formula; space group; system; theory; remark; result
molybdenum (Mo); Im-3m, cubic; Co impurity on the (110) surface, unreconstructed, with the step along [1-11], on the vicinal (5 4 -1) surface with terraces 11.5 Å wide, one Co per 8.1 Å of step, with Co as an adatom on the terrace; r2SCAN+rVV10 on rescaled PBEsol geometries; relaxed with another moment than this method's; magnetic moment of Co 1.6 μB
scandium trialuminide (Al3Sc); Pm-3m, cubic; Co_Sc at the (111) APB, with a shift of 1/2[1-10]; DFT (r2SCAN); -; "magnetic moment of Co (on the site nearest the fault plane) 1.25 μB; magnetic moment of Co (far from the fault) 0.69 μB"
nickel monosilicide (NiSi); Pnma, orthorhombic; vacancy-mediated Co diffusion, on Ni's site, paired with a vacancy of Ni, axes b < a < c; RPBE on r2SCAN geometries; -; magnetic moment of Co (at the transition state) 0.25 μB
iridium (Ir); Fm-3m, cubic; Co substituting for Ir at the (111) coherent twin boundary; DFT (r2SCAN); -; "magnetic moment of Co (on the site nearest the fault plane) 2.03 μB; magnetic moment of Co (far from the fault) 1.99 μB"
tungsten mononitride (WN); Pm-3m, cubic; interstitial Co diffusion; PBEsol on r2SCAN geometries; -; magnetic moment of Co (at the transition state) 0.0 μB
tungsten hemicarbide (W2C); P-31m, trigonal; vacancy-mediated Co diffusion, on W's site, paired with a vacancy of W; HSE06 on r2SCAN geometries; a hybrid on so coarse a k-mesh is unreliable in a metal; magnetic moment of Co (at the transition state) 1.85 μB
titanium carbosilicide (Ti3SiC2); P63/mmc, hexagonal; Co substitutional on Si; PBEsol on r2SCAN geometries; -; magnetic moment of Co 0.0 μB
dititanium nitride (Ti2N); P42/mnm, tetragonal; vacancy-mediated Co diffusion, on Ti's site, paired with a vacancy of Ti; optB86b-vdW on r2SCAN geometries; -; magnetic moment of Co (in the lowest state) 0.0 μB
vanadium aluminium carbide (V2AlC); P63/mmc, hexagonal; Co substitutional on vanadium; RPBE on r2SCAN geometries; -; magnetic moment of Co 0.0 μB
Mo2C; Pbcn; Co on Mo's site; RPBE on r2SCAN geometries; -; magnetic moment of Co 0.61 μB
molybdenum monophosphide (MoP); P-6m2, hexagonal; vacancy-mediated Co diffusion, on P's site, paired with a vacancy of P; optB86b-vdW on r2SCAN geometries; -; magnetic moment of Co (in the lowest state) 0.85 μB
cadmium(II) telluride (CdTe); F-43m, cubic; Co substituting for Cd at an intrinsic stacking fault (ISF) on (111), charge 0; DFT (r2SCAN); -; "magnetic moment of Co (on the site nearest the fault plane) 2.44 μB; magnetic moment of Co (far from the fault) 2.44 μB"